With HSE06, we obtain for CdHg3Zn2S6 in Cm a computed width of the largest electronic gap close to EF of 1.394 eV and a computed E_LUMO − E_HOMO of 1.394 eV.
With PET-OMat-S (machine-learned potential), we obtain for a Ta_Ni center in Ni (1 of 27 replaced) a substitutional energy of -1.09 eV.
With HSE06, we obtain for a neutral H_i center in rhombohedral Cd5HgSSe5 in R3 (24-atom cell, chemical potentials of the pure elements) (remark: doubtful: it includes the strain energy of another functional's geometry) an energy of formation of 1.75 eV.
Calculations on a (110)-oriented surface of tetragonal V-Mo-Ir compound V4MoIr5 in P4/mmm (5.8 Å thick film) with r2SCAN+SOC (remark: doubtful: it includes the strain energy of another functional's geometry) yield a surface energy per unit area of 3.28 J m-2.
With r²SCAN, we obtain for a (010)-oriented surface of orthorhombic yttrium platinum selenide (Y7Pt2Se2) in Imm2 (22.6 Å thick film) a WF of 3.54 eV.
Calculations on a neutral V_Hf center in a sheet of hafnium selenide (HfSe3) (calculated in a cell of 32 atoms) with HSE06 (remark: doubtful) yield a computed width of the largest electronic gap close to EF of 0.416 eV.
With GGA-PBEsol, we obtain for a (11-20)-oriented surface of rhombohedral Ga4BAs4Sb in R3m (3.9 Å thick film) an EA of 3.87 eV.
With HSE06, we obtain for trigonal scandium tin oxide (Sc6Sn2O) in P-3m1 (remark: doubtful: it includes the strain energy of another functional's geometry) a formation energy from the elements of -1.10 eV/atom.
Calculations on monoclinic lead tin mercury telluride (PbSn2HgTe4) in P2/m with SevenNet-l3i5 (machine-learned potential) yield a formation energy from the elements of -0.26 eV/atom.
Calculations on a (100)-oriented surface of monoclinic zirconium niobium nitride (Zr3Nb2N5) in C2/m (4.6 Å thick film) with HSE06 yield a WF of 4.45 eV.
With WC, we obtain for the (110) surface of In2SnSe in I-42d (6.7 Å film) a valence band maximum below the vacuum level of 4.33 eV.
Calculations on a (110)-oriented surface of cubic Mg-Nb-Os-Ga compound MgNbOsGa in F-43m (19.9 Å thick film) with LDA (remark: doubtful: it includes the strain energy of another functional's geometry) yield a surface energy per unit area of 2.15 J m-2.